First-principles data

LuPd2Ge [Pnma, orthorhombic], r2SCAN-relaxed structure, c < b < a / r2SCAN+SOC / v_F (Fermi-surface average) 4.10 ×10⁵ m/s
InGaZnO4 in the amorphous state, In atom (bonded to 5 O; to 6 O without the defect; 3.93 Å from the defect) at interstitial H (charge -1; as H on metal; nearest metals Ga at 1.6 Å, Zn at 1.8 Å, Ga at 2.9 Å, In at 3.0 Å and Ga at 3.2 Å) / HSE06 on r2SCAN geometries (remark: such values missed their lab check, which had only other elements; a learned potential made the glass; usually not the lowest form at this charge) / ¹¹⁵In quadrupolar coupling constant C_Q -202 MHz
gaseous GeF4(OH2), name: aquatetrafluorogermanium / r2SCAN-D4//ωB97X-D3(BJ) (remark: not checked against measurements) / ionization energy without geometry relaxation 12.82 eV / electron affinity at the fixed neutral geometry 0.26 eV / EA_ad (anion is a loosely bound fragment complex) 1.71 eV / vertical detachment energy of the anion (weakly bound fragments) 4.18 eV
LiRuGa2 [Fm-3m, cubic] / RPBE (remark: not checked against measurements) / squared intraband plasma frequency in energy units, ħ²ω_p² 40.6 eV²
α-cristobalite SiO2(101) surface with a single-silanol density of 4.9 nm⁻², reaction O-H* + Si(nPr)Cl3 → O-Si(nPr)Cl2* + HCl (first ligand exchange), cell cross-section 1.63 nm² parallel to the surface / ωB97M-V//r2SCAN+rVV10 with a CCSD(T) cluster correction (remark: r2SCAN+rVV10 missed its lab check on barriers; a higher saddle may lie on the way) / activation barrier relative to the adsorbed state 0.90 eV / ΔE‡ measured from the infinitely separated reactants 0.25 eV / reverse activation barrier measured from the adsorbed final state 1.29 eV / maximum uphill energy along the full pathway through desorption, from any state to any later one 0.90 eV
amorphous HfO2 with 6.7 OH per 100 Å² of surface, reaction Ru(tmm)(CO)3 → Ru(tmm)(CO)2* + CO (Ru(tmm)(CO)3 = tricarbonyl(trimethylenemethane)ruthenium), surface cell area 1.19 nm², p = 10 Pa / transition-state theory on r2SCAN+rVV10 (remark: this method missed its lab check on sticking probabilities; one patch of a glass that a learned potential made; with estimated vibrations) / k_B T² d ln k/dT for the reaction from the adsorbed state at 250 °C 1.55 eV / log10(ν / s⁻¹) of the reaction out of the adsorbed state at 250 °C 12.7 / decadic logarithm of the rate coefficient in s⁻¹ for reaction out of the adsorbed state at 250 °C -2.3 / log10(k_rev/s⁻¹) at 250 °C 8.6 / log10 of the reaction probability at 250 °C -12.1
Sn at the Σ5 (310)[001] symmetric tilt grain boundary in fcc Rh, sitting substitutionally on Rh positions, solute excess counted as 1.09 solute atoms per nm² / PBEsol + Landauer transport (remark: the same calculation in r2SCAN missed its lab check on pure metals' clean boundaries; may not be converged) / segregation-induced change in GB specific resistance -0.002 fΩ m² / resistance-area product 0.541 fΩ m² / average reflection probability R 56.0 % / Landauer conductance per unit cross-sectional area 1.035 ×10¹⁵ S/m²
amorphous Ga-Zn-O with Ga:Zn = 1:1, 36 Zn atoms, defect-free quenched configuration #2 / r²SCAN (remark: not checked against measurements; a learned potential made the glass) / standard deviation of per-atom Zn 1s binding-energy shifts in the initial-state approximation 0.32 eV / minimum minus mean Zn 1s binding energy in the initial-state approximation -0.60 eV / maximum ΔE_B(Zn 1s) (initial-state, relative to the atoms' mean) 0.70 eV
reaction N2* → 2 N* on Ru/Si-terminated CsCl-type RuSi(110) / rev-vdW-DF2 (remark: not checked against measurements) / energy change of the surface reaction, each species adsorbed on its own 0.33 eV
amorphous indium gallium zinc oxide with an atomic ratio of In:Ga:Zn = 5:1:6, metal atom (of those within 4 Å) whose 1s level changes most at an O vacancy (charge +2) / LAK ΔSCF on r2SCAN geometries (remark: not checked against measurements; a learned potential made the glass; without the cell's charged background, about 0.2 eV higher per unit of positive charge; some sites include a lasting rearrangement of the glass) / Zn 2p BE shift vs. the defect-free film's Zn mean (average of 8 Zn sites) 0.41 eV / lowest Zn 2p binding energy shift among 8 Zn sites with respect to the Zn average in the defect-free film -0.33 eV / Zn 2p chemical shift with respect to the average Zn 2p binding energy in the defect-free film, highest of 8 sites where that atom is zinc 0.91 eV
surface-bound CH3C(O)CHC(CH2)O on silicon-terminated NiSi2(111) / rev-vdW-DF2 / minimum bond length from adsorbed-species oxygen to surface silicon 1.68 Å / longest C-C bond length in the adsorbate 1.50 Å / longest C–O bond in the adsorbed species 1.39 Å
gaseous CHF2CF2CH2F, name: 1,1,2,2,3-pentafluoropropane / ωB97M-V//ωB97X-D3(BJ) / fluorine 2p content of the orbital vacated by vertical electron removal 52 % / carbon 2p content of the orbital vacated by vertical electron removal 35 % / hydrogen 1s content of the orbital vacated by vertical electron removal 8 % / contribution from outside the free atoms' occupied shells to the orbital emptied by vertical ionisation 4 % / root-mean-square radius of the orbital emptied on vertical ionisation 1.8 Å
amorphous TiO2 with 4.1 OH per 100 Å² of surface, reaction O-H* + HfCl4 → O-HfCl3* + HCl at a full inhibitor layer of butylphosphonic acid (bound by BuPO3H2 + OH* → PC4H10O3* + H2O; 3.4 per nm²), less one molecule per cell,, cell footprint 1.46 nm² / ωB97M-V//r2SCAN+rVV10 (remark: not checked against measurements; one patch of a glass that a learned potential made; the reference layer relaxed to a lower form) / net reaction energy with reactants and products at infinite separation 1.22 eV
amorphous In-Ga-O with In:Ga = 1:1, O atom (bonded to 1 In and 2 Ga; 2.51 Å from the defect) (the lower in coupling of 2 such) at interstitial H (charge -1; as H on metal; nearest metals Ga at 1.6 Å, In at 1.9 Å, Ga at 2.7 Å, In at 2.9 Å and Ga at 3.0 Å) / r²SCAN (remark: such values missed their lab check; a learned potential made the glass; usually not the lowest form at this charge) / ¹⁷O NMR quadrupolar coupling parameter C_Q 4.86 MHz / EFG asymmetry parameter η 0.24
Si(100)-(2×1), with one H on each dimer atom, reaction SiCl4 → SiCl3* + Cl* (opening one of the surface's Si-Si bonds), 1.18 nm² cell, gas at 10 Pa / transition-state theory on ωB97M-V//r2SCAN+rVV10 (remark: r2SCAN+rVV10 missed its lab check on sticking probabilities; other bonds change too; with estimated vibrations) / log10(net TOF / s⁻¹) at 150 °C, without competing reactions -23.7 / log10(net TOF / s⁻¹) at 250 °C, without competing reactions -19.1 / log10(net TOF / s⁻¹) at 350 °C, without competing reactions -16.0 / log10(net TOF / s⁻¹) at 450 °C, without competing reactions -13.7
bare CoSi2(111), ending in a Si-Co-Si trilayer, surface Co atom (bonded to 7 Si, and to Si of the adsorbate; 0.5 Å below the adsorbate-free surface's top heavy atom) beside reacted SiH2(NHtBu)2 (split into C8H21N2Si (on Co and Si) and H (on Co and Si)), coverage 0.91 per nm² / RPBE ΔSCF on r2SCAN+rVV10 geometries (remark: its lab check passed, but had no case like this; other products may be lower) / Co 2p3/2 relative binding energy (substrate line set to zero) 0.16 eV